Calculated properties

transition-state theory on rev-vdW-DF2//r²SCAN+rVV10 (no better than guessing on published processes) run on clean Ru(0001) vs. amorphous HfO2 with 6.7 OH/nm², initial uptake of HfI4 after the inhibitor butanal (100 Pa; a layer with a one-molecule gap in each cell wherever it stays), precursor partial pressure 10 Pa (remark: this method missed its lab check on sticking probabilities; first steps on ideal surfaces, not a film's selectivity; one patch of a glass that a learned potential made; this approach missed its lab check on selectivity; uptake on HfO2 is rough; uptake on Ru(0001) may be too high) finished: log10 of the Ru(0001)/HfO2 uptake rate ratio at 150 °C = 0.0, log10 of the Ru(0001)/HfO2 uptake rate ratio at 250 °C = 0.0, log10 of the Ru(0001)/HfO2 uptake rate ratio at 350 °C = 0.0